Calculated properties

Within DFT (r2SCAN), the (0001) surface of Sc8CN3 [R-3m] (ending in 4 Sc over CN3) is found to have a directionally averaged tensile surface stress of 1.0 N/m. Within hybrid DFT (HSE06), N on O's site next to Y on Hf's site in monoclinic HfO2 [P21/c] (remark: the host may rearrange around N_O–Y_Hf(+1)) is found to have a (+/2-) CTL above the VBM of 2.04 eV and a (+/2-) CTL below the CBM of 3.65 eV.